DFT results

PtTeSe₄ [C2/m] / r2SCAN+rVV10 shifted to the HSE06 gap / refractive index at long wavelengths 4.60 / electronic permittivity 21.1 / refractive index at 589 nm 5.12 / birefringence at long wavelengths 0.471 / birefringence at 589 nm 0.628 / onset of direct absorption at 1 per μm 0.69 eV
Rb₂Ag₂SiS₄ [C2/c] / r2SCAN+rVV10 shifted to the HSE06 gap / refractive index at long wavelengths 2.11 / electronic permittivity 4.46 / refractive index at 589 nm 2.19 / birefringence at long wavelengths 0.109 / birefringence at 589 nm 0.130 / Abbe number 19
NaBa3NpO6 [R-3c] / r2SCAN shifted to the HSE06 gap / refractive index at long wavelengths 1.89 / electronic permittivity 3.59 / refractive index at 589 nm 1.93 / birefringence at long wavelengths 0.007 / birefringence at 589 nm 0.008 / Abbe number 37
C₁₀H₆N₂O₄Se₂ [P2₁/c] / r2SCAN+rVV10 shifted to the HSE06 gap / refractive index at long wavelengths 2.01 / electronic permittivity 4.03 / refractive index at 589 nm 1.66 / birefringence at long wavelengths 0.407 / birefringence at 589 nm 0.836 / onset of direct absorption at 1 per μm 1.89 eV
Ba₄Ga₂Te₂S₅ [P4/mbm] / r2SCAN+rVV10 shifted to the HSE06 gap / refractive index at long wavelengths 2.42 / electronic permittivity 5.85 / refractive index at 589 nm 2.56 / birefringence at long wavelengths 0.085 / birefringence at 589 nm 0.097 / Abbe number 13
BiSbI6 [C2] / r2SCAN shifted to the HSE06 gap + spin-orbit coupling / refractive index at long wavelengths 2.79 / electronic permittivity 7.79 / refractive index at 589 nm 3.61 / birefringence at long wavelengths 0.108 / birefringence at 589 nm 0.432 / onset of direct absorption at 1 per μm 1.84 eV
C₇H₁₆F₃NO₃S [P1̄] / r2SCAN+rVV10 shifted to the HSE06 gap / refractive index at long wavelengths 1.50 / electronic permittivity 2.24 / refractive index at 589 nm 1.50 / birefringence at long wavelengths 0.018 / birefringence at 589 nm 0.019 / Abbe number 81
NaLiThF6 [P42nm] / r2SCAN shifted to the HSE06 gap / refractive index at long wavelengths 1.45 / electronic permittivity 2.10 / refractive index at 589 nm 1.46 / birefringence at long wavelengths 0.024 / birefringence at 589 nm 0.025 / Abbe number 88
La₂AgAlS₅ [Cmc2₁] / r2SCAN shifted to the HSE06 gap / refractive index at long wavelengths 2.59 / electronic permittivity 6.70 / refractive index at 589 nm 2.81 / birefringence at long wavelengths 0.033 / birefringence at 589 nm 0.043 / onset of direct absorption at 1 per μm 2.28 eV
K₆Ge₂O₇ [P2₁/c] / r2SCAN shifted to the HSE06 gap / refractive index at long wavelengths 1.60 / electronic permittivity 2.57 / refractive index at 589 nm 1.62 / birefringence at long wavelengths 0.015 / birefringence at 589 nm 0.016 / Abbe number 44
FePtSb₆ [C2/m] / r2SCAN+rVV10 shifted to the HSE06 gap / refractive index at long wavelengths 4.77 / electronic permittivity 22.8 / refractive index at 589 nm 6.00 / birefringence at long wavelengths 0.164 / birefringence at 589 nm 0.352 / onset of direct absorption at 1 per μm 0.75 eV
SrMg₂(AsO₄)₂ [P1̄] / r2SCAN shifted to the HSE06 gap / refractive index at long wavelengths 1.69 / electronic permittivity 2.86 / refractive index at 589 nm 1.71 / birefringence at long wavelengths 0.025 / birefringence at 589 nm 0.026 / Abbe number 58
BiTaF₈ [P2₁/m] / r2SCAN+rVV10 shifted to the HSE06 gap / refractive index at long wavelengths 1.63 / electronic permittivity 2.67 / refractive index at 589 nm 1.65 / birefringence at long wavelengths 0.037 / birefringence at 589 nm 0.039 / Abbe number 51
Cs₂PbHgF₆ [Fm3̄m] / r2SCAN shifted to the HSE06 gap / refractive index at long wavelengths 1.70 / electronic permittivity 2.88 / refractive index at 589 nm 1.74 / Abbe number 23 / onset of direct absorption at 1 per μm 4.29 eV / computed onset above band gap 0.79 eV
Pb2YSbO6 [C2/m] / r2SCAN shifted to the HSE06 gap + spin-orbit coupling / refractive index at long wavelengths 2.29 / electronic permittivity 5.25 / refractive index at 589 nm 2.39 / birefringence at long wavelengths 0.015 / birefringence at 589 nm 0.019 / Abbe number 17
Li₃AlAs₂ [Ibam] / r2SCAN shifted to the HSE06 gap / refractive index at long wavelengths 2.84 / electronic permittivity 8.06 / refractive index at 589 nm 3.19 / birefringence at long wavelengths 0.163 / birefringence at 589 nm 0.215 / onset of direct absorption at 1 per μm 2.46 eV